DFT results

amorphous InGaZnO4 of low density (4.75 g/cm³), O atom (bonded to 3 Ga; 2.97 Å from the defect) at an O vacancy holding two H (charge +2; as one H on metal and a hydroxyl; the missing O was bonded to 1 Ga and 2 Zn; nearest metals Ga at 1.8 Å, Zn at 2.5 Å, Zn at 2.8 Å, In at 3.1 Å and Ga at 3.7 Å)
functional: LAK on r2SCAN geometries
remark: such values missed their lab check; a learned potential made the glass
¹⁷O quadrupolar coupling constant C_Q: 5.03 MHz